Calculated properties

When the H-Sn pair (H_i–Sn_Ga) in monoclinic Ga2O3 (charge 0, on the Ga site with 6 O at 1.94 to 2.07 Å, atom: Sn with 6 O at 2.02 to 2.12 Å, part of the defect) is calculated with HSE06 ΔSCF on r2SCAN geometries (remark: such values missed their lab check, which had only other elements), the core-level Sn 3d binding-energy shift (relative to Sn on Ga's site at charge +1) is -0.37 eV. When Sn on Si's site next to Te on Si's site in diamond cubic Si in Fd-3m (charge 0, atom: Sn with 3 Si at 2.51 to 2.52 Å and 1 Te at 2.85 Å, part of the defect) is calculated with r2SCAN ΔSCF (remark: such values missed their lab check, which had only other elements; one k-point can split like atoms by about 0.3 eV; less sure, as charge may have moved towards the hole), the core-level Sn 3d binding-energy shift (relative to Sn on Si's site at charge 0) is 0.28 eV and the final-state (screening) part of the Sn 3d shift (relative to Sn on Si's site at charge 0) is -0.28 eV. We ran PBEsol ΔSCF on r2SCAN geometries on the Sn-Se pair (Sn_Ga–Se_As) in zinc-blende GaAs in #216 (charge 0, atom: Sn with 3 As at 2.68 to 2.69 Å and 1 Se at 3.17 Å, part of the defect) (remark: such values missed their lab check, which had only other elements; one k-point can split like atoms by about 0.3 eV) and found that its core-level Sn 3d binding-energy shift (relative to Sn on Ga's site at charge +1) is -1.19 eV. When the Sn-S pair (Sn_Hf–S_O) in monoclinic HfO2 (charge 0, on the O site with 3 Hf at 2.04 to 2.14 Å, atom: Sn with 5 O at 2.01 to 2.20 Å and 1 S at 2.31 Å, part of the defect) is calculated with PBEsol ΔSCF on r2SCAN geometries (remark: such values missed their lab check, which had only other elements), the core-level Sn 3d binding-energy shift (relative to Sn on Hf's site at charge 0) is -0.22 eV. We ran r2SCAN ΔSCF on the vacancy-In pair (Va_O–In_Sn) in tetragonal SnO (charge +1, atom: Sn with 3 O at 2.14 to 2.17 Å, 2.3 Å from the defect) (remark: such values missed their lab check, which had only other elements) and found that its core-level Sn 3d binding-energy shift (relative to the perfect crystal) is 0.13 eV, its initial-state part of the Sn 3d shift (relative to the perfect crystal) is 0.33 eV and its final-state (screening) part of the Sn 3d shift (relative to the perfect crystal) is -0.20 eV.